Computed values

Formula & System & Theory & Remark & Result \\
\hline
gas-phase dissociative ionization e⁻ + RhCp(thf) → RhCp + THF⁺ + 2 e⁻ & thf: tetrahydrofuran & PBE0-D3(BJ)//ωB97X-D3(BJ) & not checked against measurements & thermochemical threshold energy at 0 K 9.78 eV \\
amorphous InGaZnO4 generated with a cooling rate of 270 K/ps & O atom (neighbours Ga at 1.78 Å (which has 4 O), Zn at 1.89 Å (4 O), Zn at 1.96 Å (6 O); 3.32 Å from the defect) at an O vacancy (charge +2; the missing O was bonded to 1 Ga and 2 Zn; nearest metals Ga at 2.0 Å, Ga at 3.0 Å, Zn at 3.0 Å, Zn at 3.0 Å and Ga at 3.1 Å) & LAK ΔSCF on r2SCAN geometries & not checked against measurements; a learned potential made the glass; includes a lasting rearrangement of the glass; without the cell's charged background, about 0.2 eV higher per unit of positive charge & core-level O 1s binding-energy shift (relative to its element's mean in the defect-free film) 0.50 eV \\